Relaxed structures from a DFT study of one Bi atom on free-standing monolayer 1H-WS2 with O in place of one S of the upper face

They can include metastable forms and reference structures, such as a clean host or a free molecule. Learned potentials proposed many of the starting structures, and made any amorphous part.

A slab (BiOS53W27, net moment 1 μB), relaxed in r2SCAN+rVV10:
82
Lattice="14.2655 8.2362 0 -14.2655 8.2362 0 0 0 17" pbc="T T F"
S -0.001 0.013 5.292
S -1.597 2.753 5.432
S 1.596 2.753 5.432
S -11.095 8.265 5.431
S 11.094 8.265 5.431
S -1.574 13.735 5.432
S 1.573 13.735 5.432
S -4.762 2.764 5.467
S 4.76 2.764 5.467
S -9.507 5.504 5.459
S -6.34 5.508 5.478
S -3.173 5.502 5.472
S -0.001 5.509 5.458
S 3.172 5.502 5.472
S 6.339 5.508 5.478
S 9.505 5.504 5.459
S -1.588 8.25 5.476
S 1.587 8.25 5.476
S -7.927 8.255 5.473
S -4.755 8.252 5.483
S 4.754 8.252 5.483
S 7.925 8.255 5.473
S -6.339 10.996 5.479
S -3.166 10.997 5.474
S -0.001 10.992 5.466
S 3.165 10.997 5.474
S 6.337 10.996 5.479
W -1.524 0.894 6.946
W 1.523 0.894 6.946
W -0.001 14.727 6.948
W -6.341 3.676 7.039
W -3.164 3.659 7.024
W -0.001 3.655 6.997
W 3.162 3.659 7.024
W 6.339 3.676 7.039
W -11.112 6.432 6.995
W -7.933 6.424 7.034
W -4.754 6.417 7.042
W -1.584 6.412 7.033
W 1.583 6.412 7.033
W 4.752 6.417 7.042
W 7.932 6.424 7.034
W 11.111 6.432 6.995
W -9.528 9.168 7.024
W -6.344 9.167 7.043
W -3.167 9.17 7.043
W -0.001 9.165 7.034
W 3.166 9.17 7.042
W 6.343 9.167 7.043
W 9.526 9.168 7.024
W -4.749 11.918 7.035
W -1.575 11.926 7.025
W 1.573 11.926 7.026
W 4.747 11.918 7.035
O -0.001 0.015 8.028
S -1.553 2.693 8.555
S 1.552 2.693 8.555
S -4.743 2.753 8.594
S 4.742 2.753 8.594
S -9.538 5.523 8.585
S -6.347 5.507 8.602
S -3.162 5.486 8.597
S -0.001 5.474 8.583
S 3.161 5.486 8.597
S 6.345 5.507 8.602
S 9.537 5.523 8.585
S -1.582 8.245 8.6
S 1.581 8.244 8.6
S -11.17 8.256 8.555
S -7.947 8.254 8.597
S -4.755 8.251 8.605
S 4.753 8.251 8.605
S 7.945 8.254 8.597
S 11.168 8.256 8.555
S -6.337 11.002 8.602
S -3.157 11.014 8.6
S -0.001 11.008 8.592
S 3.155 11.014 8.6
S 6.335 11.002 8.602
S -1.546 13.804 8.556
S 1.544 13.804 8.557
Bi -0.012 12.739 11.708

A slab (BiOS53W27, net moment 1 μB), relaxed in r2SCAN+rVV10:
82
Lattice="14.2655 8.2362 0 -14.2655 8.2362 0 0 0 17" pbc="T T F"
S 0.01 16.463 5.62
S -1.564 13.704 5.749
S -1.592 2.735 5.758
S 1.6 2.73 5.766
S -4.759 2.751 5.783
S -6.338 5.486 5.811
S -3.168 5.477 5.809
S 0.004 5.488 5.793
S 3.175 5.479 5.807
S 6.343 5.482 5.812
S -11.089 8.239 5.766
S -7.923 8.23 5.809
S -4.752 8.226 5.817
S -1.584 8.225 5.812
S 1.589 8.226 5.813
S 4.754 8.226 5.815
S 7.917 8.226 5.792
S 11.098 8.24 5.773
S -9.501 10.975 5.802
S -6.337 10.969 5.812
S -3.163 10.971 5.807
S 0.004 10.964 5.801
S 3.169 10.972 5.807
S 6.341 10.972 5.81
S -4.761 13.708 5.782
S 1.578 13.711 5.767
S 4.761 13.717 5.793
W -1.503 0.882 7.273
W 0.002 3.634 7.328
W -12.736 9.105 7.279
W 9.506 9.163 7.335
W -3.141 14.616 7.313
W 3.157 14.643 7.333
W -0.003 14.703 7.276
W -3.163 3.627 7.356
W 3.167 3.636 7.358
W -7.931 6.399 7.369
W -4.751 6.392 7.377
W -1.579 6.388 7.369
W 1.588 6.388 7.368
W 4.756 6.393 7.375
W 7.942 6.403 7.361
W -9.524 9.144 7.359
W -6.34 9.142 7.378
W -3.164 9.144 7.377
W 0.002 9.142 7.374
W 3.17 9.146 7.376
W 6.345 9.141 7.372
W -7.922 11.886 7.373
W -4.747 11.893 7.366
W -1.57 11.906 7.355
W 1.578 11.901 7.358
W 4.751 11.894 7.367
W 7.933 11.887 7.369
O 0.005 16.465 8.359
S -1.546 2.666 8.892
S 1.556 2.67 8.888
S 0.004 5.45 8.919
S -6.343 5.48 8.935
S -3.16 5.456 8.93
S 3.166 5.462 8.932
S 6.355 5.486 8.931
S -11.166 8.232 8.89
S -7.943 8.229 8.932
S -4.751 8.226 8.94
S -1.581 8.22 8.937
S 1.586 8.221 8.936
S 4.758 8.227 8.938
S 7.951 8.235 8.925
S 11.166 8.238 8.864
S -9.52 10.966 8.929
S -6.332 10.977 8.936
S -3.154 10.991 8.929
S 0.002 10.988 8.927
S 3.16 10.99 8.931
S 6.34 10.976 8.932
S 9.527 10.956 8.927
S -4.718 13.735 8.914
S 4.73 13.732 8.919
S -1.546 13.785 8.89
S 1.542 13.781 8.887
Bi 11.331 8.357 11.38

A slab (BiOS53W27, net moment 1 μB), relaxed in r2SCAN+rVV10:
82
Lattice="14.2655 8.2362 0 -14.2655 8.2362 0 0 0 17" pbc="T T F"
S -0.001 0.022 5.6
S -1.598 2.764 5.744
S 1.596 2.764 5.744
S -11.094 8.27 5.743
S 11.091 8.27 5.743
S -1.578 13.741 5.743
S 1.575 13.741 5.743
S -4.762 2.771 5.783
S 4.76 2.771 5.783
S -9.508 5.511 5.776
S -6.341 5.515 5.794
S -3.174 5.511 5.789
S -0.001 5.517 5.776
S 3.171 5.511 5.789
S 6.339 5.515 5.794
S 9.506 5.511 5.776
S -7.927 8.262 5.789
S -4.756 8.258 5.799
S -1.588 8.257 5.794
S 1.586 8.257 5.794
S 4.754 8.258 5.799
S 7.925 8.262 5.789
S -6.34 11.003 5.794
S -3.168 11.003 5.789
S -0.001 10.997 5.782
S 3.166 11.003 5.789
S 6.337 11.003 5.794
W -1.526 0.903 7.253
W 1.524 0.903 7.253
W -3.164 3.667 7.338
W -0.001 3.661 7.313
W 3.162 3.667 7.338
W -11.115 6.439 7.313
W 11.113 6.439 7.313
W -9.529 9.175 7.338
W 9.527 9.175 7.338
W -1.576 11.933 7.338
W 1.574 11.933 7.338
W -0.001 14.733 7.252
W -6.342 3.683 7.355
W 6.339 3.683 7.355
W -7.935 6.431 7.35
W -4.755 6.424 7.359
W -1.585 6.419 7.35
W 1.583 6.419 7.35
W 4.753 6.424 7.359
W 7.933 6.431 7.35
W -6.345 9.174 7.359
W -3.169 9.177 7.359
W -0.001 9.173 7.355
W 3.167 9.177 7.359
W 6.343 9.174 7.359
W -4.749 11.925 7.35
W 4.747 11.925 7.35
O -0.001 0.022 8.337
S -1.552 2.696 8.871
S 1.55 2.696 8.871
S -4.743 2.76 8.909
S 4.741 2.76 8.909
S -9.54 5.53 8.9
S -6.348 5.514 8.918
S -3.163 5.492 8.913
S -0.001 5.48 8.9
S 3.16 5.492 8.913
S 6.346 5.514 8.918
S 9.538 5.53 8.9
S -11.176 8.265 8.871
S -7.949 8.262 8.913
S -4.756 8.258 8.922
S -1.584 8.252 8.918
S 1.582 8.252 8.918
S 4.754 8.259 8.922
S 7.947 8.262 8.913
S 11.174 8.265 8.87
S -6.337 11.009 8.918
S -3.157 11.022 8.913
S -0.001 11.019 8.908
S 3.155 11.022 8.913
S 6.335 11.009 8.918
S -1.541 13.814 8.87
S 1.538 13.814 8.87
Bi -0.005 16.464 11.4

A slab (BiOS53W27, net moment 1 μB), relaxed in r2SCAN+rVV10:
82
Lattice="14.2655 8.2362 0 -14.2655 8.2362 0 0 0 17" pbc="T T F"
Bi -14.233 8.246 5.597
S 14.258 8.235 8.109
S -1.603 2.728 8.236
S 1.595 2.739 8.229
S -11.096 8.248 8.226
S 11.099 8.257 8.239
S -1.571 13.719 8.234
S 1.568 13.719 8.23
S 4.758 2.748 8.266
S -6.344 5.491 8.277
S -3.175 5.485 8.274
S -0.005 5.487 8.261
S 3.17 5.488 8.27
S 6.339 5.492 8.275
S 9.511 5.493 8.263
S -7.928 8.238 8.27
S -4.757 8.234 8.281
S -1.589 8.233 8.276
S 1.583 8.233 8.276
S 4.753 8.236 8.281
S 7.925 8.24 8.274
S -6.34 10.981 8.275
S -3.169 10.98 8.272
S -0.003 10.974 8.268
S 3.163 10.98 8.272
S 6.336 10.981 8.277
S 9.502 10.984 8.271
S 4.751 13.725 8.259
W -12.722 9.122 9.748
W -1.549 0.897 9.776
W -3.165 3.645 9.828
W -0.007 3.632 9.802
W 3.159 3.646 9.822
W 6.339 3.66 9.836
W -7.936 6.409 9.832
W -4.758 6.401 9.841
W -1.587 6.396 9.834
W 1.582 6.396 9.832
W 4.752 6.401 9.84
W 7.931 6.409 9.834
W 11.116 6.421 9.804
W -9.529 9.149 9.823
W -0.003 9.148 9.838
W -6.347 9.152 9.84
W -3.17 9.153 9.841
W 3.164 9.152 9.841
W 6.341 9.152 9.841
W 9.523 9.152 9.828
W -4.75 11.901 9.833
W -1.58 11.908 9.825
W 1.575 11.911 9.826
W 4.745 11.9 9.833
W 7.921 11.897 9.84
W 0.007 14.686 9.761
W 3.143 14.652 9.798
O -14.264 8.235 10.801
S -1.56 2.691 11.375
S 1.554 2.682 11.36
S 4.74 2.737 11.39
S -6.351 5.493 11.401
S -3.166 5.473 11.398
S -0.002 5.457 11.383
S 3.16 5.471 11.395
S 6.344 5.491 11.4
S 9.536 5.505 11.383
S -11.166 8.24 11.362
S -7.948 8.239 11.395
S -4.758 8.236 11.403
S -1.586 8.228 11.401
S 1.58 8.227 11.4
S 4.752 8.234 11.403
S 7.94 8.237 11.398
S 11.153 8.238 11.373
S -6.338 10.986 11.4
S -3.161 10.996 11.397
S -0.003 10.993 11.393
S 3.155 10.995 11.397
S 6.331 10.986 11.401
S 9.517 10.975 11.396
S 4.724 13.743 11.382
S -1.551 13.779 11.365
S 1.547 13.78 11.369

A slab (BiOS53W27, net moment 1 μB), relaxed in r2SCAN+rVV10:
82
Lattice="14.2655 8.2362 0 -14.2655 8.2362 0 0 0 17" pbc="T T F"
Bi -1.58 13.646 5.662
S 14.26 8.233 8.026
S -1.604 2.731 8.168
S 1.591 2.739 8.163
S 4.755 2.746 8.199
S -6.346 5.489 8.21
S -3.178 5.484 8.205
S -0.007 5.492 8.19
S 3.167 5.486 8.205
S 6.336 5.492 8.212
S 9.51 5.496 8.197
S -11.101 8.246 8.166
S -7.933 8.238 8.204
S -4.762 8.232 8.213
S -1.592 8.234 8.211
S 1.58 8.233 8.209
S 4.75 8.235 8.215
S 7.922 8.237 8.21
S 11.087 8.236 8.172
S -6.341 10.983 8.213
S -3.172 10.978 8.204
S -0.007 10.973 8.197
S 3.158 10.981 8.206
S 6.332 10.978 8.211
S 9.499 10.98 8.202
S -1.582 13.721 8.191
S 1.566 13.719 8.161
S 4.752 13.724 8.192
W 1.517 0.881 9.679
W -0.005 3.639 9.73
W 12.733 9.108 9.685
W 3.146 14.646 9.734
W 0.019 14.717 9.688
W -3.17 3.643 9.758
W 3.158 3.643 9.756
W 6.334 3.659 9.772
W -7.939 6.408 9.766
W -4.759 6.399 9.774
W -1.59 6.394 9.766
W 1.577 6.394 9.765
W 4.747 6.401 9.775
W 7.928 6.404 9.772
W 11.081 6.428 9.761
W -6.35 9.149 9.773
W -9.532 9.151 9.757
W -3.177 9.152 9.774
W -0.002 9.152 9.773
W 3.161 9.152 9.774
W 6.337 9.15 9.777
W 9.523 9.151 9.763
W -4.751 11.907 9.77
W -1.575 11.885 9.762
W 1.563 11.912 9.756
W 4.743 11.902 9.766
W 7.918 11.894 9.772
O -0.003 0.006 10.766
S -1.558 2.678 11.288
S 1.548 2.679 11.288
S 4.737 2.736 11.326
S -6.353 5.49 11.333
S -3.168 5.469 11.33
S -0.006 5.457 11.316
S 3.155 5.469 11.328
S 6.337 5.489 11.336
S 9.518 5.5 11.337
S -11.175 8.24 11.288
S -7.951 8.237 11.329
S -4.762 8.232 11.337
S -1.59 8.228 11.332
S 1.578 8.226 11.334
S 4.747 8.235 11.338
S 7.938 8.237 11.333
S 11.161 8.252 11.308
S -6.341 10.984 11.332
S -3.167 10.991 11.335
S -0.002 10.989 11.336
S 3.149 10.997 11.327
S 6.329 10.985 11.335
S 9.516 10.975 11.328
S 4.724 13.741 11.318
S -1.546 13.782 11.28
S 1.544 13.783 11.3

A slab (BiOS53W27, net moment 1 μB), relaxed in r2SCAN+rVV10:
82
Lattice="14.2655 8.2362 0 -14.2655 8.2362 0 0 0 17" pbc="T T F"
Bi -0.033 2.155 5.317
S 0 16.444 8.368
S -1.599 2.714 8.513
S 1.598 2.714 8.512
S -0.001 5.466 8.535
S -11.096 8.222 8.508
S 11.095 8.223 8.508
S -0.001 10.948 8.545
S -9.506 10.958 8.546
S 9.505 10.959 8.546
S -4.759 13.698 8.536
S -1.574 13.693 8.51
S 1.572 13.693 8.51
S 4.757 13.698 8.537
S -6.341 5.465 8.556
S -3.174 5.46 8.552
S 3.172 5.46 8.552
S 6.339 5.466 8.556
S -7.928 8.213 8.551
S -4.757 8.209 8.56
S -1.588 8.208 8.555
S 1.586 8.208 8.555
S 4.755 8.209 8.56
S 7.927 8.213 8.551
S -6.34 10.954 8.555
S -3.167 10.954 8.55
S 3.166 10.955 8.551
S 6.338 10.954 8.555
W -12.744 9.089 10.022
W 12.742 9.09 10.022
W -0.001 14.686 10.027
W -3.165 3.618 10.107
W -0.001 3.613 10.076
W 3.163 3.618 10.106
W -7.935 6.382 10.112
W -4.755 6.376 10.121
W -1.585 6.37 10.111
W 1.583 6.37 10.111
W 4.753 6.375 10.12
W 7.933 6.382 10.111
W -9.529 9.126 10.102
W -6.345 9.125 10.12
W -3.169 9.127 10.119
W -0.001 9.124 10.116
W 3.167 9.127 10.12
W 6.344 9.125 10.12
W 9.528 9.127 10.101
W -7.926 11.87 10.117
W -4.749 11.875 10.111
W -1.576 11.883 10.102
W 1.574 11.883 10.102
W 4.748 11.875 10.112
W 7.924 11.87 10.117
W -3.154 14.625 10.075
W 3.151 14.625 10.076
O -0.001 16.446 11.106
S -1.552 2.651 11.636
S 1.551 2.651 11.635
S -11.171 8.215 11.633
S 11.17 8.215 11.632
S -1.546 13.761 11.634
S 1.543 13.761 11.634
S -3.163 5.446 11.677
S -0.001 5.432 11.662
S 3.161 5.446 11.676
S -6.348 5.465 11.68
S 6.346 5.466 11.679
S -7.948 8.212 11.675
S -4.756 8.21 11.683
S -1.584 8.203 11.678
S 1.582 8.203 11.678
S 4.755 8.21 11.683
S 7.947 8.212 11.674
S -9.523 10.947 11.673
S 9.521 10.947 11.673
S -6.337 10.96 11.679
S -3.158 10.971 11.675
S -0.001 10.968 11.671
S 3.156 10.971 11.675
S 6.335 10.959 11.679
S -4.728 13.716 11.661
S 4.727 13.716 11.662

A slab (BiOS53W27, net moment 1 μB), relaxed in r2SCAN+rVV10:
82
Lattice="14.2655 8.2362 0 -14.2655 8.2362 0 0 0 17" pbc="T T F"
S 12.408 7.197 5.563
Bi -1.444 13.577 6.907
S -14.24 8.242 8.134
S -4.735 2.75 8.304
S -1.577 2.732 8.269
S 1.615 2.748 8.27
S 4.782 2.765 8.303
S -9.484 5.504 8.288
S -6.316 5.503 8.309
S -3.15 5.494 8.305
S 0.018 5.503 8.292
S 3.19 5.502 8.305
S 6.365 5.507 8.308
S -1.568 8.25 8.307
S 11.116 8.222 8.295
S -11.074 8.269 8.268
S -7.903 8.258 8.306
S -4.732 8.253 8.314
S 1.601 8.255 8.308
S 4.772 8.254 8.312
S 7.952 8.254 8.307
S -6.311 11.001 8.316
S -3.145 11.027 8.309
S -0.013 11.017 8.324
S 3.174 11.003 8.306
S 6.359 10.995 8.309
S -4.704 13.728 8.288
S 1.581 13.738 8.255
W 1.544 0.891 9.789
W 0.019 3.649 9.832
W -11.088 6.432 9.829
W 12.763 9.101 9.784
W -3.114 14.623 9.849
W 0.027 14.722 9.785
W -6.318 3.671 9.871
W -3.141 3.65 9.858
W 3.183 3.66 9.859
W 6.363 3.679 9.873
W -7.909 6.424 9.864
W -4.729 6.416 9.872
W -1.564 6.41 9.864
W 1.6 6.414 9.864
W 4.774 6.419 9.871
W 7.961 6.422 9.863
W -9.503 9.17 9.859
W -6.319 9.169 9.875
W -3.143 9.175 9.87
W 0.011 9.169 9.871
W 3.181 9.174 9.871
W 6.363 9.166 9.873
W 9.551 9.158 9.868
W -4.715 11.928 9.873
W 1.576 11.944 9.854
W 4.767 11.92 9.863
W -1.589 11.982 9.874
O -14.245 8.24 10.873
S -4.721 2.748 11.43
S -1.533 2.678 11.387
S 1.573 2.696 11.393
S 4.765 2.756 11.428
S -9.514 5.522 11.414
S -6.323 5.505 11.431
S -3.14 5.481 11.427
S 0.018 5.473 11.415
S 3.181 5.49 11.427
S 6.369 5.512 11.431
S 9.567 5.536 11.428
S -1.564 8.246 11.431
S 7.963 8.249 11.429
S 11.189 8.228 11.401
S -11.142 8.254 11.39
S -7.921 8.253 11.429
S -4.728 8.252 11.435
S 1.597 8.25 11.432
S 4.77 8.254 11.433
S -6.311 11.004 11.435
S -3.114 11.021 11.437
S -0.009 11.028 11.423
S 3.165 11.022 11.421
S 6.353 11.001 11.431
S -1.502 13.818 11.392
S 1.566 13.815 11.392

A slab (BiOS53W27, net moment 1 μB), relaxed in r2SCAN+rVV10:
82
Lattice="14.2655 8.2362 0 -14.2655 8.2362 0 0 0 17" pbc="T T F"
Bi -0.004 12.851 5.357
S -0.001 0.043 8.328
S -4.761 2.793 8.507
S -1.597 2.783 8.471
S 1.596 2.783 8.471
S 4.76 2.793 8.507
S -9.508 5.535 8.499
S -6.341 5.537 8.517
S -3.172 5.532 8.512
S -0.001 5.539 8.498
S 3.171 5.532 8.512
S 6.339 5.537 8.517
S 9.506 5.535 8.499
S -11.095 8.293 8.472
S -7.927 8.284 8.512
S -4.755 8.281 8.521
S -1.586 8.28 8.517
S 1.585 8.28 8.517
S 4.754 8.281 8.521
S 7.926 8.284 8.513
S 11.094 8.293 8.472
S -6.339 11.026 8.517
S -3.167 11.027 8.51
S -0.001 11.018 8.507
S 3.166 11.027 8.51
S 6.338 11.026 8.517
S -1.577 13.766 8.472
S 1.576 13.766 8.472
W -1.524 0.923 9.985
W 1.523 0.923 9.984
W -0.001 3.685 10.037
W -11.112 6.461 10.042
W 11.11 6.461 10.042
W -0.001 14.756 9.983
W -6.341 3.705 10.078
W -3.164 3.689 10.063
W 3.162 3.689 10.063
W 6.339 3.705 10.078
W -4.754 6.447 10.081
W -1.584 6.441 10.073
W 1.583 6.442 10.073
W 4.752 6.447 10.081
W -7.933 6.454 10.074
W 7.932 6.454 10.074
W -9.527 9.198 10.064
W -6.344 9.197 10.081
W -3.167 9.2 10.081
W -0.001 9.195 10.081
W 3.166 9.2 10.081
W 6.343 9.197 10.081
W 9.526 9.198 10.064
W -4.749 11.948 10.073
W 4.748 11.948 10.072
W -1.575 11.956 10.062
W 1.573 11.956 10.061
O -0.001 0.043 11.065
S -1.553 2.722 11.594
S 1.552 2.722 11.594
S -4.743 2.783 11.633
S 4.742 2.783 11.633
S -6.346 5.537 11.641
S -3.163 5.515 11.636
S -0.001 5.503 11.624
S 3.161 5.515 11.636
S 6.345 5.537 11.641
S -9.536 5.551 11.625
S 9.535 5.551 11.625
S -11.17 8.288 11.596
S -7.946 8.284 11.637
S -4.755 8.281 11.643
S -1.584 8.274 11.641
S 1.583 8.274 11.642
S 4.754 8.281 11.643
S 7.945 8.284 11.637
S 11.169 8.288 11.596
S -6.336 11.032 11.64
S -3.157 11.044 11.635
S -0.001 11.042 11.633
S 3.156 11.044 11.635
S 6.335 11.032 11.64
S -1.543 13.833 11.596
S 1.542 13.833 11.596

A slab (BiOS53W27, net moment 1 μB), relaxed in r2SCAN+rVV10:
82
Lattice="14.2655 8.2362 0 -14.2655 8.2362 0 0 0 17" pbc="T T F"
Bi 1.627 1.46 6.009
S 1.586 3.612 7.196
S -0.107 16.287 7.529
S -1.638 2.738 7.628
S -0.077 5.677 7.723
S 3.24 5.673 7.734
S -11.011 8.069 7.689
S 11.05 8.215 7.721
S -9.475 10.983 7.664
S -6.344 5.484 7.816
S -3.194 5.52 7.782
S 6.351 5.527 7.784
S -7.895 8.204 7.765
S -4.75 8.239 7.821
S 7.91 8.244 7.811
S -1.606 8.287 7.836
S 1.582 8.308 7.824
S 4.764 8.29 7.841
S -6.322 10.977 7.785
S -3.174 10.976 7.835
S 6.335 10.979 7.842
S 9.478 10.982 7.777
S 1.568 13.647 7.798
S -4.766 13.716 7.792
S -1.6 13.658 7.781
S 4.771 13.668 7.815
S -0.009 10.972 7.854
S 3.166 10.981 7.862
W -0.015 3.713 9.102
W 3.171 3.722 9.129
W -12.743 8.979 9.059
W -9.537 9.147 9.242
W 12.741 9.105 9.158
W -3.156 3.644 9.288
W 6.324 3.662 9.301
W 1.579 6.442 9.317
W 9.528 9.15 9.336
W -3.163 14.639 9.327
W -0.03 14.652 9.289
W -6.333 3.659 9.382
W -7.935 6.398 9.369
W -4.763 6.402 9.376
W -1.615 6.435 9.363
W 4.776 6.442 9.37
W 7.932 6.409 9.365
W -6.356 9.15 9.355
W -3.189 9.161 9.407
W -0.013 9.16 9.417
W 3.169 9.164 9.421
W 6.355 9.159 9.408
W -4.766 11.901 9.374
W -1.596 11.893 9.404
W 1.568 11.889 9.417
W 4.759 11.887 9.418
W 3.165 14.587 9.354
O 14.253 8.231 10.241
S 1.555 2.641 10.52
S -1.483 2.687 10.74
S 4.667 2.752 10.78
S 0.006 5.416 10.822
S 3.148 5.431 10.836
S -11.194 8.267 10.779
S 11.209 8.269 10.834
S -4.699 2.737 10.899
S -3.163 5.44 10.908
S -6.346 5.495 10.942
S 6.339 5.462 10.911
S 9.527 5.51 10.921
S -4.791 8.232 10.946
S 7.972 8.234 10.937
S -7.996 8.268 10.881
S -6.388 10.988 10.906
S -1.571 13.785 10.916
S 1.533 13.785 10.925
S -9.522 5.505 10.953
S -1.605 8.225 10.969
S 1.577 8.206 10.955
S 4.767 8.233 10.972
S -3.198 10.998 10.967
S -0.018 10.987 10.986
S 3.162 10.99 10.991
S 6.367 10.985 10.973
